Simulation summary

## Bi5SbWO12 [P1], +3% biaxial strain in the (010) plane
CHGNet 0.3.0 (machine-learned potential) results
strain energy Es: 7.388 meV per atom
mean in-plane stress (negative in compression): 2.571 GPa

## orthorhombic MgSrBaAs2 [Cmc2_1, #36]
LDA results
theoretical minimum direct band gap: 0.992 eV

## Ga3AlAsSb3 [Pmm2], -2.4% biaxial strain in the (100) plane
HSE06 results
mean atomic volume: 26.4 Å^3/atom

## Cs3OI [Pm-3m]
PBEsol results
remark: without LO-TO splitting
highest optical phonon frequency at Γ: 71 cm⁻¹

## Ag5Cu3 [P4/mmm]
PET-OMat-S (machine-learned potential) results
ΔHf: 0.04 eV atom⁻¹

## orthorhombic Mo2V3 [Fmmm, #69]
r2SCAN+SOC results
density of states N(E) averaged over approximately EF ± 0.4 eV: 1.029 states/eV per atom

## monoclinic CdAu2SiSe2STe [Cm, #8]
LDA results
remark: doubtful: it relaxed to a cell whose proportions differ from the given one's by over 8%
mixing enthalpy with respect to Cm Au2CdSiS3Te and Cm Au2CdSiSe3Te: -1.835 meV per atom

## trigonal NbHfZrN3 [P3m1, #156], -1.5% (0001) biaxial strain
PBEsol results
remark: without LO-TO splitting
highest optical phonon frequency at Γ: 557 cm⁻¹